{"formula": "tetragonal AuPdZr4", "sg": "P4/mmm", "xc": "PET-OMat-S (machine-learned potential)", "bulk modulus B_0 [GPa]": 114}
{"formula": "rhombohedral O2SrTl2", "sg": "R-3m", "xc": "r²SCAN+D3(BJ)", "bulk modulus B_0 [GPa]": 39}
{"formula": "cubic Br6Cs2Ta", "sg": "Fm-3m", "xc": "MACE-MPA-0 (machine-learned potential)", "bulk modulus B_0 [GPa]": 9}
{"formula": "triclinic Br4C3Cl2Y6", "sg": "P-1", "xc": "PET-MAD-S 1.6+D3(BJ) (machine-learned potential)", "bulk modulus B_0 [GPa]": 35}
{"formula": "orthorhombic GaY3", "sg": "Cmmm", "xc": "hybrid DFT (HSE06)", "bulk modulus B_0 [GPa]": 50}
{"formula": "rhombohedral CaO6PbSrZr", "sg": "R3", "xc": "DFT (r2SCAN)", "bulk modulus B_0 [GPa]": 138}
{"formula": "tetragonal CoCrRh2", "sg": "I4/mmm", "xc": "PET-OMat-S (machine-learned potential)", "bulk modulus B_0 [GPa]": 121}
{"formula": "rhombohedral N4Sc5", "sg": "R-3m", "xc": "DFT (PBEsol)", "bulk modulus B_0 [GPa]": 153}